First-principles data

Zr4HfAlN6 (space group C2/m, no. 12), (001)-plane biaxial strain: +0.5% by r2SCAN => longest Zr bond length in the first coordination shell 2.522 angstrom, strain perpendicular to the (001) plane -0.315 %
Ba3ZrTi2O9 (space group Pmm2, no. 25), pressure: 3 GPa by r2SCAN => longest Zr bond length in the first coordination shell 2.128 angstrom, volumetric strain -1.982 %
Pb3ZrTiRuO9 (space group Amm2, no. 38), (100)-plane biaxial strain: -1.2% by r2SCAN => longest Zr bond length in the first coordination shell 2.145 angstrom, strain perpendicular to the (100) plane 0.845 %
ZrMoSi (space group Pnma, no. 62), (100)-plane biaxial strain: -2% by r2SCAN => longest Zr bond length in the first coordination shell 3.041 angstrom, strain perpendicular to the (100) plane 1.672 %
HfZr2PtAu2Al3 (space group Amm2, no. 38) by r2SCAN => longest Zr bond length in the first coordination shell 3.548 angstrom
lakargiite (calcium zirconium trioxide), (010)-plane biaxial strain: +1.6% by HSE06 => longest Zr bond length in the first coordination shell 2.123 angstrom, strain perpendicular to the (010) plane -0.907 %
orthorhombic perovskite lead zirconium oxide (space group Pbam, no. 55), (001)-plane biaxial strain: +2% by HSE06 => longest Zr bond length in the first coordination shell 2.322 angstrom, strain perpendicular to the (001) plane -1.240 %
ZrTi3B2 (space group P-1), +1.5% biaxial strain in the (100) plane by r2SCAN => longest Zr bond length in the first coordination shell 2.567 angstrom, strain perpendicular to the (100) plane -0.623 %
ZrNbCu2Sn4 (space group Cm, no. 8), pressure: 4 GPa by r2SCAN => longest Zr bond length in the first coordination shell 3.142 angstrom, volumetric strain -3.322 %
Zr6CN5 (space group C2/m), +1% uniaxial strain along [010] by r2SCAN => longest Zr bond length in the first coordination shell 2.343 angstrom, mean strain normal to the load axis -0.241 %
SrZrO3 (space group Cmcm) by r2SCAN => longest Zr bond length in the first coordination shell 2.101 angstrom
Zr2S3 (space group C2/m, no. 12), under uniaxial strain of -2.25% in the [100] direction by r2SCAN => longest Zr bond length in the first coordination shell 2.633 angstrom, mean strain normal to the load axis 0.613 %
ZrPdSi (space group Pnma, no. 62), (001)-plane biaxial strain: +4.5% by r2SCAN => longest Zr bond length in the first coordination shell 3.598 angstrom, strain perpendicular to the (001) plane -2.865 %